Relaxed structures from a DFT study of Re on Ti's site at the top of the slip by 1/3[-12-10] on (10-10) in Ti (P63/mmc)

They can include metastable forms and reference structures, such as a clean host or a free molecule. Learned potentials proposed many of the starting structures, and made any amorphous part.

A guest at one site (ReTi143, net moment 0.9 μB), relaxed in r2SCAN with the slip held:
144
Lattice="5.8718 -9.2776 0 5.8718 9.2776 0 0.4404 0 23.0666" pbc="T T T"
Ti 5.872 -5.799 0.784
Ti 2.933 -1.158 0.778
Ti 5.871 -1.161 0.781
Ti 8.805 -1.162 0.778
Ti 2.936 3.479 0.78
Ti 5.875 3.479 0.779
Ti 8.811 3.479 0.779
Ti 5.871 8.119 0.781
Ti 4.403 1.156 1.649
Ti 4.403 5.802 1.649
Ti 4.402 -3.479 1.653
Ti 7.339 -3.482 1.655
Ti 1.468 1.163 1.655
Ti 7.343 1.158 1.651
Ti 10.274 1.159 1.653
Ti 7.343 5.8 1.651
Ti 4.414 -5.799 3.33
Ti 7.344 -5.799 3.34
Ti 1.462 -1.158 3.326
Ti 4.394 -1.168 3.328
Ti 7.333 -1.161 3.326
Ti 10.266 -1.151 3.328
Ti 4.411 3.479 3.312
Ti 7.351 3.479 3.321
Ti 5.879 -8.115 4.218
Ti 2.928 -3.479 4.222
Ti 5.879 -3.482 4.218
Ti 8.815 -3.481 4.212
Ti 2.944 1.162 4.212
Ti 5.865 1.159 4.207
Ti 8.8 1.159 4.222
Ti 5.865 5.799 4.207
Ti 5.916 3.479 5.837
Ti 5.857 -5.799 5.878
Ti 8.779 -1.195 5.863
Ti 2.907 -1.124 5.863
Ti 5.848 -1.141 5.851
Ti 2.977 3.479 5.866
Ti 8.843 3.479 5.875
Ti 5.848 8.099 5.851
Ti 7.304 -3.508 6.807
Ti 4.397 -3.436 6.763
Ti 7.355 1.149 6.777
Ti 10.269 1.116 6.763
Ti 1.432 1.188 6.807
Ti 4.432 1.185 6.823
Ti 4.432 5.773 6.823
Ti 7.355 5.809 6.777
Re 7.811 -5.799 8.218
Ti 4.484 -5.799 8.32
Ti 7.185 -1.178 8.346
Ti 1.313 -1.141 8.346
Ti 7.331 3.479 8.319
Ti 4.259 -1.159 8.383
Ti 10.131 -1.161 8.383
Ti 4.459 3.479 8.399
Ti 8.781 -3.525 9.321
Ti 2.909 1.206 9.321
Ti 5.88 -8.06 9.371
Ti 2.939 -3.516 9.357
Ti 5.88 -3.537 9.371
Ti 5.887 1.157 9.437
Ti 8.811 1.196 9.357
Ti 5.887 5.802 9.437
Ti 7.697 -5.799 10.841
Ti 4.784 -5.799 11.034
Ti 1.931 -1.156 10.982
Ti 4.887 -1.168 11.032
Ti 7.803 -1.164 10.982
Ti 10.759 -1.151 11.032
Ti 7.751 3.479 10.982
Ti 4.886 3.479 11.093
Ti 6.32 -8.107 12.035
Ti 3.367 -3.473 12.031
Ti 6.32 -3.49 12.035
Ti 9.235 -3.489 12.004
Ti 3.363 1.169 12.004
Ti 9.239 1.154 12.031
Ti 6.327 1.15 12.078
Ti 6.327 5.808 12.078
Ti 6.323 -5.799 13.607
Ti 3.377 -1.155 13.607
Ti 6.322 -1.169 13.625
Ti 9.249 -1.164 13.607
Ti 3.35 3.479 13.592
Ti 6.325 3.479 13.638
Ti 9.231 3.479 13.614
Ti 6.322 8.127 13.625
Ti 4.843 -3.483 14.529
Ti 7.787 -3.48 14.537
Ti 1.915 1.161 14.537
Ti 4.838 1.164 14.528
Ti 10.715 1.164 14.529
Ti 4.838 5.794 14.528
Ti 7.781 1.153 14.555
Ti 7.781 5.805 14.555
Ti 4.844 -5.799 16.177
Ti 7.781 -5.799 16.176
Ti 1.912 -1.155 16.189
Ti 4.843 -1.159 16.174
Ti 7.784 -1.164 16.189
Ti 10.715 -1.16 16.174
Ti 4.835 3.479 16.177
Ti 7.783 3.479 16.191
Ti 6.311 -8.118 17.067
Ti 3.379 -3.478 17.073
Ti 6.311 -3.479 17.067
Ti 9.25 -3.479 17.073
Ti 3.378 1.16 17.073
Ti 6.309 1.161 17.067
Ti 9.251 1.159 17.073
Ti 6.309 5.798 17.067
Ti 6.312 -5.799 18.742
Ti 3.379 -1.159 18.747
Ti 6.311 -1.16 18.744
Ti 9.25 -1.161 18.747
Ti 3.375 3.479 18.745
Ti 6.31 3.479 18.745
Ti 9.251 3.479 18.747
Ti 6.311 8.118 18.744
Ti 4.845 -3.479 19.617
Ti 7.779 -3.479 19.615
Ti 1.907 1.159 19.615
Ti 4.844 1.16 19.618
Ti 7.78 1.16 19.614
Ti 10.717 1.159 19.617
Ti 4.844 5.798 19.618
Ti 7.78 5.798 19.614
Ti 4.846 -5.799 21.299
Ti 7.78 -5.799 21.299
Ti 1.908 -1.16 21.299
Ti 4.844 -1.16 21.301
Ti 7.779 -1.16 21.299
Ti 10.716 -1.159 21.301
Ti 4.844 3.479 21.302
Ti 7.78 3.479 21.299
Ti 6.313 -8.117 22.166
Ti 3.376 -3.479 22.163
Ti 6.313 -3.48 22.166
Ti 9.247 -3.479 22.164
Ti 3.375 1.16 22.164
Ti 6.312 1.159 22.164
Ti 9.248 1.16 22.163
Ti 6.312 5.8 22.164

A guest at one site (ReTi143, net moment 1.6 μB), relaxed in r2SCAN with the slip held:
144
Lattice="5.8718 -9.2776 0 5.8718 9.2776 0 0.4404 0 23.0666" pbc="T T T"
Ti 5.873 -5.797 0.765
Ti 2.935 -1.163 0.767
Ti 5.871 -1.155 0.775
Ti 8.809 -1.158 0.778
Ti 2.935 3.482 0.767
Ti 5.871 3.475 0.775
Ti 8.809 3.477 0.778
Ti 5.873 8.116 0.765
Ti 4.407 -3.482 1.648
Ti 7.337 -3.466 1.639
Ti 1.467 1.16 1.641
Ti 4.399 1.16 1.639
Ti 10.28 1.16 1.646
Ti 4.407 5.801 1.648
Ti 7.337 5.785 1.639
Ti 7.341 1.16 1.657
Ti 4.409 -5.807 3.318
Ti 7.337 -5.784 3.29
Ti 1.465 -1.174 3.29
Ti 4.403 -1.152 3.31
Ti 7.339 -1.153 3.337
Ti 10.281 -1.152 3.318
Ti 4.403 3.471 3.31
Ti 7.339 3.473 3.337
Ti 5.9 -8.118 4.213
Ti 2.943 -3.5 4.196
Ti 5.864 -3.47 4.216
Ti 8.814 -3.458 4.196
Ti 2.908 1.16 4.198
Ti 5.861 1.16 4.217
Ti 8.82 1.16 4.231
Ti 5.864 5.789 4.216
Ti 5.887 -5.814 5.835
Ti 2.918 -1.18 5.791
Ti 2.918 3.5 5.791
Ti 5.887 8.133 5.835
Ti 5.861 -1.154 5.872
Ti 8.822 -1.151 5.874
Ti 5.861 3.473 5.872
Ti 8.822 3.47 5.874
Ti 4.356 1.16 6.744
Ti 4.404 -3.456 6.801
Ti 7.336 -3.445 6.761
Ti 7.312 1.16 6.781
Ti 10.285 1.16 6.805
Ti 4.404 5.775 6.801
Ti 7.336 5.765 6.761
Ti 1.542 1.16 6.896
Ti 4.472 -5.802 8.33
Ti 7.394 -5.725 8.269
Ti 1.522 -1.234 8.269
Ti 10.344 -1.156 8.33
Ti 4.29 -1.097 8.386
Ti 7.332 -1.109 8.373
Ti 4.29 3.417 8.386
Ti 7.332 3.428 8.373
Ti 5.934 -8.118 9.442
Ti 2.968 -3.512 9.368
Ti 5.919 -3.432 9.389
Ti 8.84 -3.446 9.368
Ti 5.699 1.16 9.445
Ti 8.874 1.16 9.423
Ti 5.919 5.752 9.389
Re 2.821 1.16 9.471
Ti 7.768 -5.907 10.868
Ti 1.896 -1.051 10.868
Ti 4.809 -5.797 10.981
Ti 7.775 -1.197 11.03
Ti 10.681 -1.161 10.981
Ti 7.775 3.517 11.03
Ti 4.897 -1.161 11.058
Ti 4.897 3.481 11.058
Ti 3.451 1.16 11.905
Ti 3.322 -3.451 12.049
Ti 9.194 -3.507 12.049
Ti 6.326 -8.118 12.054
Ti 6.282 -3.503 12.056
Ti 6.378 1.16 12.058
Ti 9.263 1.16 12.078
Ti 6.282 5.823 12.056
Ti 6.316 -5.793 13.602
Ti 6.323 -1.16 13.627
Ti 9.255 -1.17 13.611
Ti 3.355 -1.138 13.596
Ti 3.355 3.457 13.596
Ti 6.323 3.479 13.627
Ti 9.255 3.489 13.611
Ti 6.316 8.113 13.602
Ti 4.826 -3.467 14.534
Ti 7.773 -3.48 14.546
Ti 1.913 1.16 14.527
Ti 4.862 1.16 14.528
Ti 10.728 1.16 14.546
Ti 4.826 5.787 14.534
Ti 7.773 5.799 14.546
Ti 7.796 1.16 14.565
Ti 4.843 -5.795 16.174
Ti 7.781 -5.806 16.173
Ti 1.909 -1.153 16.173
Ti 4.842 -1.156 16.176
Ti 7.783 -1.165 16.189
Ti 10.715 -1.163 16.174
Ti 4.842 3.476 16.176
Ti 7.783 3.484 16.189
Ti 6.317 -8.118 17.072
Ti 3.373 -3.477 17.072
Ti 6.306 -3.48 17.065
Ti 9.245 -3.481 17.072
Ti 3.383 1.16 17.062
Ti 6.315 1.16 17.067
Ti 9.253 1.16 17.077
Ti 6.306 5.799 17.065
Ti 6.312 -5.797 18.74
Ti 3.375 -1.157 18.739
Ti 6.311 -1.159 18.741
Ti 9.252 -1.161 18.745
Ti 3.375 3.476 18.739
Ti 6.311 3.478 18.741
Ti 9.252 3.48 18.745
Ti 6.312 8.116 18.74
Ti 4.843 -3.477 19.613
Ti 7.779 -3.477 19.611
Ti 1.909 1.16 19.61
Ti 4.845 1.16 19.61
Ti 7.781 1.16 19.616
Ti 10.718 1.16 19.614
Ti 4.843 5.796 19.613
Ti 7.779 5.796 19.611
Ti 4.844 -5.799 21.294
Ti 7.78 -5.797 21.29
Ti 1.908 -1.161 21.29
Ti 4.844 -1.157 21.294
Ti 7.78 -1.16 21.297
Ti 10.716 -1.16 21.294
Ti 4.844 3.477 21.294
Ti 7.78 3.48 21.297
Ti 6.313 -8.118 22.156
Ti 3.378 -3.482 22.157
Ti 6.31 -3.476 22.157
Ti 9.25 -3.476 22.157
Ti 3.374 1.16 22.156
Ti 6.315 1.16 22.159
Ti 9.247 1.16 22.162
Ti 6.31 5.795 22.157

A guest at one site (ReTi143, net moment 0.1 μB), relaxed in r2SCAN with the slip held:
144
Lattice="5.8718 -9.2776 0 5.8718 9.2776 0 0.4404 0 23.0666" pbc="T T T"
Ti 5.836 -5.799 0.789
Ti 5.88 -1.184 0.762
Ti 8.8 -1.184 0.762
Ti 2.928 -1.135 0.762
Ti 2.97 3.479 0.787
Ti 5.876 3.479 0.76
Ti 8.804 3.479 0.761
Ti 5.88 8.142 0.762
Ti 4.388 -3.469 1.627
Ti 7.34 -3.518 1.599
Ti 1.468 1.199 1.599
Ti 4.419 1.15 1.626
Ti 7.34 1.153 1.635
Ti 10.26 1.15 1.627
Ti 4.419 5.808 1.626
Ti 7.34 5.805 1.635
Ti 4.385 -5.799 3.312
Ti 7.339 -5.799 3.314
Ti 4.404 -1.16 3.313
Ti 7.34 -1.177 3.291
Ti 10.276 -1.16 3.313
Ti 1.468 -1.143 3.291
Ti 4.423 3.479 3.31
Ti 7.339 3.479 3.315
Ti 5.871 -8.112 4.182
Ti 2.931 -3.473 4.2
Ti 5.871 -3.485 4.182
Ti 8.809 -3.485 4.182
Ti 2.937 1.165 4.182
Ti 5.877 1.153 4.2
Ti 8.802 1.154 4.2
Ti 5.877 5.805 4.2
Ti 5.867 -5.799 5.84
Ti 2.932 -1.155 5.832
Ti 5.877 -1.166 5.834
Ti 8.803 -1.165 5.832
Ti 2.941 3.479 5.838
Ti 5.873 3.479 5.84
Ti 8.805 3.479 5.841
Ti 5.877 8.124 5.834
Ti 4.403 -3.477 6.764
Ti 7.342 -3.485 6.766
Ti 1.47 1.165 6.766
Ti 4.403 1.156 6.765
Ti 7.34 1.158 6.775
Ti 10.275 1.157 6.764
Ti 4.403 5.802 6.765
Ti 7.34 5.8 6.775
Ti 4.401 -5.799 8.339
Ti 7.341 -5.799 8.348
Ti 1.471 -1.154 8.341
Ti 4.404 -1.16 8.337
Ti 7.342 -1.166 8.341
Ti 10.276 -1.159 8.337
Ti 4.403 3.479 8.334
Ti 7.337 3.479 8.348
Ti 5.869 -8.116 9.382
Ti 2.936 -3.478 9.387
Ti 5.869 -3.481 9.382
Ti 8.812 -3.481 9.396
Ti 2.94 1.162 9.396
Ti 5.87 1.158 9.381
Ti 8.808 1.159 9.387
Ti 5.87 5.801 9.381
Ti 4.846 -5.799 11.012
Ti 7.785 -5.799 11.026
Ti 1.908 -1.159 11.015
Ti 4.842 -1.161 11.008
Ti 7.78 -1.16 11.015
Ti 10.714 -1.159 11.008
Ti 4.84 3.479 11.004
Ti 7.783 3.479 11.024
Ti 6.313 -8.114 12.059
Ti 3.379 -3.479 12.055
Ti 6.313 -3.483 12.059
Ti 9.249 -3.482 12.068
Ti 3.377 1.163 12.068
Ti 6.307 1.16 12.051
Ti 9.251 1.159 12.055
Ti 6.307 5.798 12.051
Ti 6.312 -5.799 13.646
Ti 3.375 -1.162 13.629
Ti 6.313 -1.158 13.626
Ti 9.247 -1.157 13.629
Ti 3.378 3.479 13.648
Ti 6.303 3.479 13.631
Ti 9.256 3.479 13.633
Ti 6.313 8.116 13.626
Ti 7.78 1.16 14.547
Ti 7.78 5.799 14.547
Ti 4.853 -3.478 14.563
Ti 7.78 -3.495 14.568
Ti 1.908 1.176 14.568
Ti 4.836 1.158 14.565
Ti 10.725 1.158 14.563
Ti 4.836 5.8 14.565
Ti 4.834 -5.799 16.218
Ti 7.78 -5.799 16.249
Ti 4.845 -1.16 16.214
Ti 7.779 -1.19 16.181
Ti 10.716 -1.159 16.214
Ti 1.908 -1.13 16.181
Ti 4.855 3.479 16.22
Ti 7.78 3.479 16.199
Ti 6.307 -8.079 17.113
Ti 3.358 -3.461 17.059
Ti 6.307 -3.518 17.113
Ti 9.253 -3.517 17.112
Ti 6.33 1.142 17.06
Ti 9.23 1.142 17.059
Ti 3.381 1.198 17.112
Ti 6.33 5.816 17.06
Ti 6.333 -1.173 18.745
Ti 9.228 -1.173 18.745
Ti 3.356 -1.146 18.745
Ti 6.285 3.479 18.724
Ti 9.276 3.479 18.723
Ti 6.333 8.131 18.745
Ti 6.34 -5.799 18.945
Ti 3.348 3.479 18.947
Ti 4.799 -3.448 19.589
Ti 4.889 1.128 19.588
Ti 10.671 1.128 19.589
Ti 7.78 1.184 19.607
Ti 4.889 5.83 19.588
Ti 7.78 5.774 19.607
Ti 7.78 -3.474 19.658
Ti 1.908 1.154 19.658
Ti 4.788 -5.799 21.265
Ti 4.845 -1.16 21.307
Ti 7.781 -1.177 21.275
Ti 10.716 -1.159 21.307
Ti 1.909 -1.142 21.275
Ti 4.902 3.479 21.265
Ti 7.781 3.479 21.31
Re 7.778 -5.799 21.695
Ti 6.321 -8.064 22.088
Ti 6.321 -3.533 22.088
Ti 9.24 -3.533 22.087
Ti 3.368 1.214 22.087
Ti 3.373 -3.466 22.164
Ti 6.315 1.147 22.163
Ti 9.245 1.147 22.164
Ti 6.315 5.812 22.163
